Simulation summary

crystal; symmetry; system; theory; remark; result
SeS (selenium monosulfide); P4/mmm; (001) slab, 13.7 Å thick film; PW91; -; work function φ 5.13 eV
MgGaAlO4; Imma; Na_{Mg} defect, on 1 of 4 sublattice sites; GGA-PBE; -; "unit-cell parameter a 5.862 Å; unit-cell edge length b 5.965 Å; lattice parameter c 8.412 Å; average distance from the dopant site to its 4 nearest neighbors 2.131 Å; atomic volume change ΔΩ/Ω0 2.366 %"
Li4AgAuF10; Amm2; -; PET-MAD-S 1.6 (machine-learned potential); -; average volume per atom 13.5 Å3/atom
MgZnO2; P3m1; neutral Mg vacancy (site 1 of 3), 36-atom cell, from the pure elements; r²SCAN; doubtful: it includes the strain energy of another functional's geometry; formation energy E_f 9.21 eV
ordered PtSi0.25Ge0.75; Pm; neutral V_{Pt} defect (site 3 of 4), 32-atom host supercell; GGA-PBEsol; -; "average outward displacement of the defect's nearest neighbors -0.088 Å; displacement d_max of the most displaced host atom 0.231 Å"
Zr2TiN3; Immm; -; vdW-DF-cx; doubtful: it includes the strain energy of another functional's geometry; formation energy referenced to the Fm-3m phases of ZrN and TiN 53.70 meV atom⁻¹
Fe2PtNi3; P4/mmm; (110) slab, 3.6 Å thick film; GGA-PBEsol; -; calculated bandgap energy 0.00 eV
ordered Co2As0.75P0.25; Pm; -; PET-OMat-S (machine-learned potential); -; "Hill shear modulus 54.34 GPa; VRH Young's modulus 146.9 GPa; ω_max(Γ) of the simulation cell 420.6 1/cm; formation energy referenced to the Pnma phases of Co2P and Co2As 0.607 meV atom⁻¹"
ordered Ge1.5Si1.5N4; Cc; -; MACE-MPA-0+D3(BJ) (machine-learned potential); -; enthalpy of formation -0.74 eV/atom
Zr3Ta2C5; C2/m; Na substituting for Zr (site 2 of 2), 1 in 9; r²SCAN+SOC; doubtful: it includes the strain energy of another functional's geometry; substitutional energy 4.49 eV
ordered In0.75Ga0.25Te0.5Se0.5; P3m1; As_{Se} defect (next to 3 Ga), on 1 of 8 sublattice sites; PBEsol+D3; doubtful: it includes the strain energy of another functional's geometry; substitutional energy 0.92 eV
BiSb3Se2Te4; P1; -; PBE+D3(BJ); -; "unit-cell parameter a 4.220 Å; unit-cell edge length b 7.295 Å; lattice parameter c 10.13 Å"
ordered AlP0.4As0.6; R3m; -; GGA-PBEsol; -; "unit-cell parameter a 3.954 Å; lattice parameter c 48.42 Å"
Ge4S2SeTe; Pm; -; LDA; -; "calculated largest energy gap near the Fermi level 0.479 eV; calculated energy of the lowest unoccupied state relative to the highest occupied state 0.479 eV"
In2Ga3As5; R3m; (11-20) surface, 4.1 Å film; GGA-PBE; doubtful: it includes the strain energy of another functional's geometry; surface formation energy 0.37 J/m2
C14 Be2V; P63/mmc; (10-10) surface, 11.3 Å film; GGA-PBEsol; -; surface formation energy 3.02 J/m2